We ran DFT-PBE on the (010) HZO surface (P2₁/m) (7.1 Å film) (remark: doubtful: it includes the strain energy of another functional's geometry) and found that its surface energy is 0.9 J m-2.
We ran DFT-PBEsol on the (110) zinc-blende tin carbide surface (F4̄3m) (7.2 Å film, hydrogen-capped) and found that its VBM depth below vacuum is 4.5 eV.
We ran LAK on HfZrTi2O8 (Imm2) (remark: doubtful: it includes the strain energy of another functional's geometry) and found that its formation energy from the elements is -3.6 eV/atom.
We ran DFT-PBE on the (010) M'-type yttrium tantalate surface (16.6 Å film) and found that its electron affinity is 3.5 eV.
When a sheet of 1T-HfS2 (P-3m1) (1 layer) is calculated with rev-vdW-DF2, the orientationally averaged effective hole mass (harmonic average) is 0.249 m_0.
When Se6 Sn2 Ti1 (C2/m) is calculated with PBE+D3(BJ), the electronic DOS in a window of about ±0.2 eV centered on the Fermi energy is 0.262 states/eV per atom.
We ran DFT-PBEsol on Al1 O6 Sc1 Y2 (R3̄) and found that its mean atomic volume is 11 Å³ per atom.
When a neutral Hf-site vacancy in hafnium germanate (Cmmm) (24-atom cell, from the pure elements) is calculated with DFT-r2SCAN (remark: doubtful: it includes the strain energy of another functional's geometry), the defect formation enthalpy ΔH_f is 16.9 eV.
When a 2D sheet of As1 Ge1 Se1 (Pnna) (1 layer) is calculated with PBEsol+D3(BJ) (remark: doubtful), the orientationally averaged effective hole mass (harmonic average) is 2.137 m_0.
When Ru2Al3 (I4/mmm) is calculated with DFT-PBE, the mean atomic volume is 14 Å³ per atom.
We ran PBE+D3(BJ) on the (010) surface of Al5PAs3Sb (Imm2) (8.2 Å film) and found that its VBM depth below vacuum is 4.9 eV.
When a neutral B interstitial in Ti4NbN5 (C2/m) (30-atom cell) is calculated with DFT-r2SCAN, the displacement d_max of the most displaced host atom is 0.506 Å.
When a neutral interstitial H atom in Ge1 Hf1 O8 Sn2 (Cmm2) (24-atom cell, from the pure elements) is calculated with DFT-PBE, the defect formation enthalpy ΔH_f is 1.0 eV.
When a neutral P-site vacancy (site 2 of 3) in As1 Ga5 P3 Sb1 (Cm) (30-atom cell) is calculated with DFT (LDA) (remark: doubtful), the net spin magnetization integrated over the cell is 0.000 μB and the largest atomic spin magnetic moment is 0.000 μB.
We ran DFT-PBEsol on a neutral Pd antisite on the W site in Pd2 Si4 Ti1 W1 (P4/mmm) (32-atom cell) and found that its mean outward displacement of first-shell atoms from the defect site is 0.003 Å and its displacement d_max of the most displaced host atom is 0.053 Å.
We ran DFT-r2SCAN on the (001) B33 ZrNi surface (Cmcm) (4.0 Å film) and found that its electronic DOS in a window of about ±0.2 eV centered on the Fermi energy is 0.986 states/eV per atom.